## wurtzite AlN with Sc on 27.1% of the cation sites, (0001) film at -1% biaxial strain, one quasi-random Al35Sc13N48 cell, uniform polarization reversal through the layered hexagonal structure
r²SCAN+rVV10 results
½ΔP on switching, c-axis component: 122.2 μC cm⁻²
average displacement of the anions with respect to the cations: 1.150 angstrom
average dynamical charge per anion along the switching path: -2.97 e

## wurtzite ZnO with Mg on 66.7% of the cation sites, (0001) film at 0% biaxial strain, one quasi-random Mg32Zn16O48 cell, uniform polarization reversal through the layered hexagonal structure
r²SCAN+rVV10 results
½ΔP on switching, c-axis component: 78.3 μC cm⁻²
average displacement of the anions with respect to the cations: 1.142 angstrom
average dynamical charge per anion along the switching path: -2.01 e

## Gd-doped wurtzite GaN with Gd on 16.7% of cation sites, 0 GPa, one Ga₄₀Gd₈N₄₈ quasirandom supercell, spatially uniform +P to −P switching through P6_3/mmc
GGA-PBEsol results
½ΔP on switching, c-axis component: 120.5 μC cm⁻²

## Y-doped wurtzite Al₀.₆₇Sc₀.₃₃N with Y on 8.33% of cation sites, uniform switching path through layered-hexagonal, (0001) film, ε_biax = 0%, one quasirandom Al₂₈Sc₁₆Y₄N₄₈ cell
GGA-PBEsol results
½ΔP on switching, c-axis component: 98.9 μC cm⁻²

## wurtzite Al0.67Sc0.33N with B on 16.7% of the cation sites, (0001) film at 0% biaxial strain, one quasi-random Al24Sc16B8N48 cell, uniform polarization reversal through the layered hexagonal structure
r²SCAN+rVV10 results
½ΔP on switching, c-axis component: 102.1 μC cm⁻²
average displacement of the anions with respect to the cations: 0.922 angstrom
average dynamical charge per anion along the switching path: -3.00 e

## Sc-doped wurtzite GaN with Sc on 45.8% of cation sites, 0 GPa, one Ga₂₆Sc₂₂N₄₈ quasirandom supercell, spatially uniform +P to −P switching through P6_3/mmc
DFT-LDA results
½ΔP on switching, c-axis component: 108.4 μC cm⁻²

## Sc-doped wurtzite GaN with Sc on 58.3% of cation sites, 0 GPa, one Sc₂₈Ga₂₀N₄₈ quasirandom supercell, spatially uniform +P to −P switching through P6_3/mmc
r²SCAN+rVV10 results
½ΔP on switching, c-axis component: 74.6 μC cm⁻²
average displacement of the anions with respect to the cations: 0.725 angstrom
average dynamical charge per anion along the switching path: -3.26 e

## Y-doped wurtzite GaN with Y on 33.3% of cation sites, uniform switching path through layered-hexagonal, (0001) film, ε_biax = -2%, one quasirandom Ga₃₂Y₁₆N₄₈ cell
GGA-PBEsol results
½ΔP on switching, c-axis component: 116.9 μC cm⁻²

## Sc-doped wurtzite GaN with Sc on 41.7% of cation sites, uniform switching path through layered-hexagonal, (0001) film, ε_biax = -3%, one quasirandom Ga₂₈Sc₂₀N₄₈ cell
GGA-PBEsol results
½ΔP on switching, c-axis component: 127.6 μC cm⁻²

## B4-type GaN with 50% of its cation sites occupied by Sc, columnar dopant ordering along the c axis, zero stress, Ga₂₄Sc₂₄N₄₈ supercell, homogeneous polarization switching via the layered hexagonal phase
DFT-LDA results
½ΔP on switching, c-axis component: 103.5 μC cm⁻²

## Y-doped wurtzite AlN with Y on 50% of cation sites, 0 GPa, one Al₂₄Y₂₄N₄₈ quasirandom supercell, spatially uniform +P to −P switching through P6_3/mmc
r²SCAN results
½ΔP on switching, c-axis component: 84.5 μC cm⁻²

## Sc-doped wurtzite AlN with Sc on 16.7% of cation sites, confined to alternate (0001) planes, zero stress, Al₄₀Sc₈N₄₈ supercell, homogeneous polarization switching via the layered hexagonal phase
r²SCAN+rVV10 results
½ΔP on switching, c-axis component: 124.4 μC cm⁻²
average displacement of the anions with respect to the cations: 1.145 angstrom
average dynamical charge per anion along the switching path: -2.97 e